CsScSnS<sub>4</sub> (space group P-1, #2)
functional: HSEsol
calculated least direct gap: 2.46 eV
density: 3.58 g/cm³

GaP2 (space group Cmc21), carriers: holes, per-atom: 0.05
functional: DFT-r2SCAN
superconducting temperature with 0.05 holes per atom in r2SCAN: 0.0 K
superconducting temperature by anisotropic theory with 0.05 holes per atom in r2SCAN: 0.0 K
electron-phonon coupling λ with 0.05 holes per atom in r2SCAN: 0.24
logarithmic mean energy of the phonons that couple with 0.05 holes per atom in r2SCAN: 19.9 meV